First-principles data

Na2BaSrB2O6 [C2/m, No. 12] (C2/m atomic arrangement with 60% mixed pairs) was studied in SevenNet-l3i5 (machine-learned potential), where its bulk modulus equals 66 GPa.
Within MACE-MPA-0 (machine-learned potential), Hf4Fe3Co [P4/mmm, No. 123] is found to have a bulk modulus of 144 GPa.
Mg4LaGa3 [P4/mmm, No. 123] was studied in DFT-HSE06, where its bulk modulus equals 52 GPa.
ZrSn3SSe7 [P3m1, No. 156] was studied in rVV10, where its bulk modulus equals 35 GPa.
Ba2TiSnO6 [P4/mmm, No. 123] was studied in PET-MAD-S 1.6+D3(BJ) (machine-learned potential), where its bulk modulus equals 166 GPa.
Within PET-MAD-S 1.6 (machine-learned potential), SrMgPd2Hg [I-4m2, No. 119] is found to have a bulk modulus of 68 GPa.
Within DFT-r2SCAN, MoRuCoAl [Pmmm, No. 47] is found to have a bulk modulus of 229 GPa.
Within DFT-PBEsol, KMn2H7 [Cmmm, No. 65] is found to have a bulk modulus of 55 GPa.
Ga4P3Bi [I-42m] was studied in PET-OMat-S (machine-learned potential), where its bulk modulus equals 60 GPa.
Within r2SCAN+D3(BJ), ZrSn2S6 [P-3m1] (on the lattice of ZrSn2Se6) is found to have a bulk modulus of 14 GPa.
Within PET-OMat-S (machine-learned potential), FePTe [P21/c, No. 14] is found to have a bulk modulus of 135 GPa.
Within PET-OMat-S (machine-learned potential), IrNi3Cu2 [P-3m1, No. 164] is found to have a bulk modulus of 195 GPa.
Co2Pd3Ni [C2/m, No. 12] was studied in MACE-MPA-0 (machine-learned potential), where its bulk modulus equals 176 GPa.
Within SevenNet-0 (machine-learned potential), TiPdGe [P-6m2] is found to have a bulk modulus of 135 GPa.
CrGa [Pm-3m, No. 221] was studied in DFT-r2SCAN, where its bulk modulus equals 97 GPa.
HfMgTi2Sb2 [I4mm, No. 107] (in the unit cell of HfMgTi2Bi2) was studied in DFT-PBEsol, where its bulk modulus equals 67 GPa.